Within PET-MAD-S 1.6 (machine-learned potential), a neutral Sn-on-In antisite (site 1 of 3) in SnIn4Ag3Sr2 (P-4m2, tetragonal) (relative to the pure elements, supercell of 30 atoms) is found to have a formation energy of 0.0 eV.
Within GGA-PBEsol, a neutral missing Al atom (site 2 of 2) in ordered In0.5Ga0.25Al0.25Sb (Pm, monoclinic) (relative to the pure elements, supercell of 32 atoms) (remark: doubtful) is found to have a formation energy of 2.1 eV.
Within r²SCAN, MoTiC2 (R-3m, rhombohedral) is found to have a near-Fermi-level density of states (DOS, window half-width ≈ 0.2 eV) of 0.315 states/eV per atom and a mean carrier speed at the Fermi energy of 5.448 10⁵ m/s.
Within GGA-PBEsol, HfNbInC (P-3m1) is found to have a B_0 of 156 GPa.
Within HSE, AlIn5As6 (R3, rhombohedral) is found to have a calculated bandgap of 0.8 eV.
The (110) surface of La2IrPd (Fm-3m) (10.1 Å film) was studied in PET-OMAD-S (machine-learned potential), where its surface formation energy equals 0.8 J/m².
Fe replacing Al in AlWNb2C2 (P63mc, hexagonal) (substituted fraction x = 1/8) was studied in HSE, where its near-Fermi-level density of states (DOS, window half-width ≈ 0.4 eV) equals 0.274 states/eV per atom, its spin polarization ratio near the Fermi energy equals -2.10 %, its M_tot per cell equals 3.088 μ_B and its maximum local spin moment equals 3.249 μ_B.
Within r²SCAN+D3(BJ)-ATM+SOC, a (001) slab of Zn2Ag2Au3 (C2/m, monoclinic) (12.6-Å-thick slab) (remark: doubtful) is found to have a near-Fermi-level density of states (DOS, window half-width ≈ 0.2 eV) of 0.292 states/eV per atom.
Pt replacing Rh in Al2Ni8RhNb (P4/mmm, tetragonal) (substituted fraction x = 1/4) was studied in r²SCAN, where its a-axis length equals 3.653 Å, its c-axis length equals 10.48 Å, its mean dopant–neighbour distance over the 12 closest atoms equals 2.622 Å and its volumetric strain based on volume per atom equals 0.368 %.
Within r²SCAN+rVV10, a sheet of VSnS4 (Pmn21) (2 layers) (remark: doubtful: the cells may differ in a second way, such as a distortion that only some of them made, so their differences needn't come from the stated change) is found to have an ionization potential of 6.4 eV.
S replacing F in Ag2H2OFI (P21, monoclinic) (substituted fraction x = 1/4) was studied in evGW0@r²SCAN, where its calculated E_gap (HOMO-LUMO) equals 1.450 eV.
Au replacing Cu in delafossite InCuO2 (R-3m, rhombohedral) (substituted fraction x = 1/7) was studied in r²SCAN, where its a-axis length equals 3.310 Å, its c-axis length equals 17.56 Å, its mean dopant–neighbour distance over the 2 closest atoms equals 2.008 Å and its volumetric strain based on volume per atom equals 0.946 %.
Within r²SCAN+rVV10, Co4Ir3 (R-3m, rhombohedral) is found to have a mean atomic volume of 12 Å3/atom.
The (100) surface of Cd2HgS2Te (I-4m2) (6.5 Å film) was studied in GGA-PBEsol, where its surface formation energy equals 0.3 J/m².
Within BEEF-vdW, the neutral N interstitial in NiPdCo4Fe6 (P2/m, monoclinic) (relative to the pure elements, supercell of 24 atoms) (remark: doubtful: it includes the strain energy of another functional's geometry) is found to have a formation energy of 1.0 eV.
A neutral Mg-on-Al antisite in AlInMg (I4mm, tetragonal) (27-site supercell) was studied in HISS, where its near-Fermi-level density of states (DOS, window half-width ≈ 0.4 eV) equals 0.372 states/eV per atom.